DFT results

the mean of r2SCAN and BEEF-vdW run on oxygen adlayer on Fe(110) with the second metal layer replaced by Cr (remark: unreliable for Cr and the heavier lanthanides) finished: adsorption energy of atomic oxygen at 1/4 monolayer coverage = -3.36 eV, wavenumber of the perpendicular mode of adsorbed O at 1/4 ML = 483 cm⁻¹, swap energy of the two topmost layers of the oxygen-covered surface = -0.47 eV atom⁻¹